Simulation summary

Compound & Space group & Functional & Result \\
\hline
tetragonal Li₂RhF₆ & P4₂/mnm & r²SCAN & magnetisation 0.12 T \\
hexagonal Sc₇Pd₃ & P6₃mc & r²SCAN & magnetisation 0.14 T; spin polarisation at Fermi level 23 % \\
Cs2Hg2UBr6 & C2/m & r2SCAN+rVV10 & magnetisation 0.055 T \\
Hf4Mn7Ge6 & Im-3m & r²SCAN & magnetisation 0.58 T; spin polarisation at Fermi level 4 % \\
monoclinic MnPu₂N₂Te₂ & C2/m & r²SCAN & magnetisation 1.06 T; spin polarisation at Fermi level 100 % \\
monoclinic VMoAs₄ & Cm & r²SCAN & magnetisation 0.082 T; spin polarisation at Fermi level 11 % \\
monoclinic Yb₂RhIrO₆ & C2/m & r²SCAN & magnetisation 0.21 T; spin polarisation at Fermi level -99 % \\
monoclinic Na₄(O₂)F₅ & C2/m & r²SCAN & magnetisation 0.087 T \\
tetragonal NbNi₉Cu₂ & P4/mmm & r²SCAN & magnetisation 0.29 T; spin polarisation at Fermi level -54 % \\
monoclinic UBr₃F & C2/m & r2SCAN+rVV10 & magnetisation 0.16 T \\
MgPuI4 & P2/m & r2SCAN+rVV10 & magnetisation 0.31 T; spin polarisation at Fermi level 100 % \\
La3NiWO6S3 & P63/m & r²SCAN & magnetisation 0.055 T; spin polarisation at Fermi level 100 % \\
cubic TiMn₂Co & F4̄3m & r²SCAN & magnetisation 0.22 T; spin polarisation at Fermi level -99 % \\
cubic Zr₄Mn₇Ge₆ & Im3̄m & r²SCAN & magnetisation 0.59 T; spin polarisation at Fermi level 16 % \\
TaCo4Al3 & I4/mmm & r²SCAN & magnetisation 0.27 T; spin polarisation at Fermi level 45 % \\
Zn2Mn(PO4)2 & P-1 & r2SCAN+U & magnetisation 0.39 T \\
FrTcF6 & R-3m & r²SCAN & magnetisation 0.15 T \\
tetragonal Pu₄Cl₅F₄ & I4/m & r2SCAN+U & magnetisation 1.04 T; spin polarisation at Fermi level 100 % \\
trigonal Cs₂KNiBr₆ & P3̄m1 & r2SCAN+U+rVV10 & magnetisation 0.032 T; spin polarisation at Fermi level 100 % \\
hexagonal Ti₃MnNi₂Al₃ & P6̄2m & r²SCAN & magnetisation 0.063 T; spin polarisation at Fermi level 49 % \\
orthorhombic Sc₂P & Pnma & r²SCAN & magnetisation 0.076 T; spin polarisation at Fermi level 9 % \\
tetragonal RbPu₂Cl₅ & I4/mcm & r2SCAN+U & magnetisation 0.62 T \\
NiIr5Ga4 & P4/mmm & r²SCAN & magnetisation 0.14 T; spin polarisation at Fermi level -41 % \\
YPa2S3 & I4/mmm & r²SCAN & magnetisation 0.054 T; spin polarisation at Fermi level 34 % \\
Ba2Sr6RhPt & Fm-3m & r²SCAN & magnetisation 0.041 T; spin polarisation at Fermi level -51 % \\
tetragonal BaCa₂LaRh & P4/mmm & r²SCAN & magnetisation 0.031 T; spin polarisation at Fermi level -27 % \\
monoclinic Ni₅Pd₅Pt₂ & C2/m & r²SCAN & magnetisation 0.50 T; spin polarisation at Fermi level -73 % \\
Fr2RbEuF6 & Fm-3m & r²SCAN & magnetisation 0.30 T \\
trigonal AgCoInF₆ & P3̄1c & r2SCAN+U & magnetisation 0.26 T \\
rhombohedral SrCo(SO₄)₂ & R3̄ & r2SCAN+U & magnetisation 0.25 T \\
TiMnSn & P63/mmc & r²SCAN & magnetisation 0.45 T; spin polarisation at Fermi level -23 % \\
monoclinic Mn₃NiAs₄ & P2/m & r²SCAN & magnetisation 0.87 T; spin polarisation at Fermi level -7 % \\